Calculated properties

Q: What does HSE06+BSE give for reidite (zirconium silicate)?
A: The lowest direct exciton binding energy is 0.786 eV, the excitation energy of the lowest-lying bright excitonic state is 5.358 eV and the refractive index at 589 nm including excitonic effects is 2.114.
Experimentally, ZrSiO4 (phase not stated) has a refractive index of 2 (mean index, rounded).

Q: What does HSE06+BSE give for rhombohedral RbICl₆ in R3̄m, #166?
A: The lowest direct exciton binding energy is 0.789 eV and the excitation energy of the lowest-lying bright excitonic state is 1.804 eV.

Q: What does QSGW+BSE give for PbAl2ZrO6 in R32?
A: The lowest direct exciton binding energy is 0.566 eV, the excitation energy of the lowest-lying bright excitonic state is 4.435 eV and the refractive index at 589 nm including excitonic effects is 2.256.

Q: What does HSE06+BSE give for triclinic C₈H₁₄O₆Se₂ in P1̄, #2?
A: The lowest direct exciton binding energy is 2.899 eV, the excitation energy of the lowest-lying bright excitonic state is 3.679 eV and the refractive index at 589 nm including excitonic effects is 1.784.